Calculated properties

Crystal & Symmetry & Case & Theory & Remark & Result \\
\hline
wurtzite GaN alloyed with In at 33.3% of the cation sites & - & film orientation (0001), +2% biaxial strain, single quasi-random Ga$_{32}$In$_{16}$N$_{48}$ supercell, lowest unconstrained path located for switching 48 formula units & r2SCAN+rVV10 & not checked against measurements & polarization switching barrier 100.8 meV per formula unit \\
gas-phase ion-pair formation e⁻ + Fe(C2Me2)(CO)3 → Fe(C2Me2)(CO)2⁻ + CO⁺ + e⁻ & - & C2Me2: 2-butyne & r2SCAN-D4//ωB97X-D3(BJ) & not checked against measurements; the double hybrid and the other functionals disagree & 0 K thermochemical limit for the reaction 13.89 eV \\
perovskite phase of SrZrO$_3$ & - & film orientation (001), biaxial strain 0%, space group Pnma (No. 62), pseudocubic frame with a ≤ b, single domain, temperature 0 K, constant strain & DFT (LDA) & not checked against measurements & cross-plane relative permittivity ε$_r$ from the D–E chord between ±1 MV/cm 31.6; through-thickness polarization induced by a 1 MV/cm field 2.71 μC/cm2; energy stored per unit volume at a through-thickness field of 1 MV/cm 1.32 J/cm³ \\
w-aluminum nitride & - & Co$_{\mathrm{Al}}$, -1 charge state with 3 unpaired e⁻ & hybrid DFT (HSE06) & - & on-site spring constant k$_{min}$ of cobalt in the most compliant direction 12.2 eV/Å²; Co self-force constant in the principal direction of intermediate stiffness 13.7 eV/Å²; maximum principal value of the onsite force-constant tensor Φ$_{ii}$ of the cobalt atom 13.7 eV/Å² \\
monoclinic hafnium oxide & No. 14 & Re$_{\mathrm{Hf}}$, total spin moment of 3 μB in the -2 charge state and 2 μB in the -3 charge state, with a metastable structure in the -3 charge state & HISS & one charge is never the lowest (negative U); the spin is unsure & mass-weighted structural difference ΔQ = (Σ m$_i$ ΔR_i²)^½ between charge states -2 and -3 2.99 amu^½ Å; largest atomic displacement between the -2 and -3 charge states 0.17 angstrom \\
the gas-phase ligand exchange NbCl5 + SiH(CH3)3 → NbHCl4 + SiCl(CH3)3 & - & - & PBE0-D3(BJ)//ωB97X-D3(BJ) & not checked against measurements & enthalpy of reaction at 298 K -12.0 kJ mol⁻¹ \\
restructured a-InGaZnO$_4$ with OH groups after adsorption of 0.9 HF molecules per nm² & - & removal of one surface atom as H2O(g), cell area 1.16 nm² & r2SCAN+rVV10 & not checked against measurements; an upper bound; one patch of a glass that a learned potential made & removal energy at the easiest site found, with any ligands taken from the surface 1.88 eV \\
H–Si(110) (every top-layer Si singly H-terminated) & - & reaction Si-H* + SiH4 → Si-SiH3* + H2, supercell area of 1.25 nm² & r2SCAN+rVV10 & - & H-H separation at the saddle point (bond formed in the reaction) 1.11 angstrom; Si-Si separation at the saddle point (bond formed in the reaction) 2.74 angstrom; Si-H interatomic distance at the TS geometry (shorter of two bonds broken in the reaction) 1.69 angstrom; longer of the two scissile Si–H bond lengths in the TS geometry 1.90 angstrom; TS imaginary frequency (lower bound) 1434 cm-1; ΔZPE‡ relative to the separated reactants -0.02 eV \\
pre-reaction adduct for gas-phase formation of HfCl$_3$F and SiCl(OSiH$_3$)$_3$ from HfCl$_4$ and SiF(OSiH$_3$)$_3$ & - & singlet; second reactant: a molecular model of a fluoride; surface modeled: silica & r2SCAN-D4//ωB97X-D3(BJ) & not checked against measurements & enthalpy change from the free reactants at 298 K -42.9 kJ mol⁻¹ \\
reaction chain-C6* → CCCC* + C2* on Al-terminated θ-CuAl2(001) & - & chain-C6: a chain of bare carbon atoms & harmonic transition-state theory on r2SCAN+rVV10//rev-vdW-DF2 & the same calculation in rev-vdW-DF2 missed its lab check on barriers; the surface itself rearranges & log10 of the forward rate constant in s⁻¹ at 200 °C -2.4; log10 of the forward rate constant in s⁻¹ at 300 °C 0.3; log10 of the forward rate constant in s⁻¹ at 400 °C 2.1; log10 of the site-normalized backward rate constant in s⁻¹ at unit coverages, 300 °C 3.1 \\
amorphous indium zinc oxide (1:2 In:Zn) with one O replaced by N & - & site: O, original neighbors: Zn 1.92 Å, Zn 1.99 Å, Zn 2.08 Å, In 2.10 Å, Fermi level: CBM, reference states: ½N$_2$ and ½O$_2$ & hybrid DFT (HSE06) & a learned potential made the glass; not checked against measurements, and a related check on crystals missed; a single hole may be bound too weakly; one site in one model & E^f (q = 0) 4.82 eV \\
beta-Ga2O3 & C2/m & Te on O's site, on the O site with 4 Ga neighbours at a mean 2.01 Å, net spin 0 μB at charge +6 and 1 μB at charge +5, in a metastable form at charge +5 & DFT (r2SCAN) & it has rearranged away from the named sites; the same atoms are lower as another defect; one charge is never the lowest (negative U); an unsure charge correction; from an extrapolated curve; such values missed their lab check & relaxation energy in charge state +5, from the equilibrium geometry of charge state +6 1.63 eV; Huang-Rhys parameter for charge state +5, from the relaxed geometry of charge state +6 43 \\
oxygen vacancy (V_O) in amorphous indium gallium zinc oxide with In:Ga:Zn = 1:2:1 & - & S1 (171-atom structural model) & HSE06 (relaxed in HSE06) + transition-state theory with r2SCAN prefactors & a learned potential made the glass; not checked against measurements & defect diffusivity at 100 °C in charge state +2, as log10(D in cm²/s) -21.7; defect diffusivity at 200 °C in charge state +2, as log10(D in cm²/s) -17.2; defect diffusivity at 300 °C in charge state +2, as log10(D in cm²/s) -14.2; defect diffusivity at 400 °C in charge state +2, as log10(D in cm²/s) -12.2 \\
an isolated pair of neutral H and Cl atoms & - & lowest electronic state found, relative to the separate atoms & scalar-relativistic MP2 & not checked against measurements & two-body interaction energy at 0.25 Å separation 285.1 eV; two-body interaction energy at 0.3 Å separation 202.1 eV; two-body interaction energy at 0.35 Å separation 147.7 eV; two-body interaction energy at 0.4 Å separation 109.2 eV; two-body interaction energy at 0.45 Å separation 80.78 eV; two-body interaction energy at 0.5 Å separation 59.40 eV \\
HfF$_4$(100) slab & - & reaction Hf* + 4 F* + 4 SiBr4(g) → Hf vacancy + HfBr4(g) + 4 SiFBr3(g) at a top Hf atom (originally bonded to 6 F), cell area 1.52 nm² & rev-vdW-DF2//r2SCAN+rVV10 & r2SCAN+rVV10 missed its lab check on which materials etch & overall reaction energy per removed atom 1.64 eV \\
zinc-blende Zn$_{0.67}$Mg$_{0.33}$O doped with 4.17% Na on the cation sublattice and compensated by 2.08% vacancies on the O sublattice & - & zero pressure, one Zn$_{30}$Mg$_{16}$Na$_2$O$_{47}$ SQS & r2SCAN+rVV10 & the same calculation in HSE06 missed its lab check & calculated band-gap energy (counting any defect levels) 1.66 eV \\
the reaction AlI* → Al* + I* on Al/Ni-terminated NiAl(110) & - & - & harmonic transition-state theory on r2SCAN+rVV10//rev-vdW-DF2 & the same calculation in rev-vdW-DF2 missed its lab check on barriers & log10 of the forward rate constant in s⁻¹ at 200 °C 4.0; log10 of the forward rate constant in s⁻¹ at 300 °C 5.5; log10 of the forward rate constant in s⁻¹ at 400 °C 6.5; log10 of the site-normalized backward rate constant in s⁻¹ at unit coverages, 300 °C 10.2; common logarithm of the reaction probability per molecule striking the surface from the gas at 300 °C 0.0 \\
gaseous SbEt2 & - & name: diethylantimony & ωB97M-V without VV10//ωB97X-D3(BJ) & - & permanent dipole moment (PDM) 0.93 D \\
O-vacancy defect near the interface of an amorphous Al$_2$O$_3$ film on amorphous InGa$_3$Zn$_2$O$_8$ & - & 1.7 Å into the amorphous InGa3Zn2O8 from interface 2, total charge 0, reaction: the O vacancy + H2 → 2 H on its cations & r2SCAN + transition-state theory with a kT/h prefactor & one path at one site in one model; more than one step, with one saddle converged; not checked against measurements & decadic logarithm of the forward rate constant in 1/s, corrected for zero-point energy, at 125 °C 0.8; decadic logarithm of the forward rate constant in 1/s, corrected for zero-point energy, at 400 °C 6.0; base-10 logarithm of the reverse rate constant (s⁻¹) including zero-point energy at 125 °C -0.9; base-10 logarithm of the reverse rate constant (s⁻¹) including zero-point energy at 400 °C 5.0 \\
amorphous SiO$_2$ with 4.1×10¹⁴ OH/cm² & - & reaction [C2H3O2]* + Ru(dmpd)2 → dmpd* + [C2H3O2]Ru(dmpd) (Ru(dmpd)2 = bis(2,4-dimethylpentadienyl)ruthenium) at a full inhibitor layer of acetic acid (bound by AcOH + OH* → C2H3O2* + H2O; 3.4 per nm²), less one molecule per cell,, supercell area of 1.45 nm² & r2SCAN+rVV10 & not checked against measurements; one patch of a glass that a learned potential made; the slab has a lower form & reaction energy from the separated reactants to the separated products 1.66 eV \\
aqueous-phase [Ti(C$_4$H$_5$NO$_4$)(OH)$_2$(H$_2$O)] & - & distorted octahedral, singlet, ligand bound by 1 amine N and 2 carboxyl O; ligand, in any protonation state: iminodiacetate & ωB97M-V/SMD//B3LYP-D4 with no outer waters & - & minimum Wiberg bond order between Ti and a carboxyl O of the ligand 0.51; highest Ti–O(carboxyl) Wiberg bond order 0.59; Ti-N(amine) bond order (Wiberg) 0.30; lowest Ti–OH WBI 1.05; largest Ti–O(hydroxo) Wiberg bond index 1.06; Ti–OH2 Wiberg bond index 0.33 \\
palladium adatom on tungsten (211) & - & - & RPBE & the same calculation in r2SCAN+rVV10 missed its lab check on barriers & surface migration energy by the hopping mechanism, easiest direction 0.276 eV; surface migration energy by the hopping mechanism, second easiest direction 0.813 eV \\
gas-phase reaction VCl4 + H2O → VCl3(OH) + HCl & - & - & ωB97M(2)//PBE0-D3(BJ) & not checked against measurements; the barrier from the reactants' complex may be much higher & enthalpy of activation at 298 K (one step, relative to separated reactants) 46.0 kJ mol⁻¹ \\
lone Cu adatom on the bare (001) facet of tetragonal W$_2$N (isotypic with β-Mo$_2$N) & - & - & transition-state theory on r2SCAN+rVV10 with rev-vdW-DF2's prefactor & this method missed its lab check on barriers; the program warned about an electronic state; the slab's magnetism may be an artefact; the surface is metastable, as it has a lower form & hopping rate per path in the easiest direction at 25 °C 4.4e-06 s⁻¹; hopping rate per path in the easiest direction at 100 °C 0.022 s⁻¹; hopping rate per path in the easiest direction at 250 °C 360 s⁻¹; hopping rate per path in the easiest direction at 400 °C 79000 s⁻¹ \\